Simulation summary

monoclinic hafnium(IV) oxide, tungsten–barium defect pair (W_{Hf}–Ba_{Hf}), charge +1, spin 1/2, about C1 symmetry, nucleus: Hf with 7 O at 2.00 to 2.79 Å, 2.79 Å from the atom with the most spin by DD-PBE0 on HSE06 geometries (remark: a lower, rearranged state exists; the isotropic part lacks core polarization) -> isotropic ¹⁷⁷Hf hyperfine coupling a -13.9 MHz, axial ¹⁷⁷Hf hyperfine coupling b (A∥ = a + 2b) 0.31 MHz